Simulation summary

Q: What does r2SCAN give for HfZr5N3 (Cmmm)?
A: The calculated energy band gap is 0.00 eV.

Q: What does HSE06 give for CsTlPb2Cl6 (Amm2)?
A: The calculated energy band gap is 3.21 eV.

Q: What does HSE06 give for ZnRu2O6 (P42/mnm)?
A: The calculated energy band gap is 1.42 eV.

Task: estimate the HSE06 result for CsTlNpTe3 (P21/m).
Answer: calculated energy band gap 0.00 eV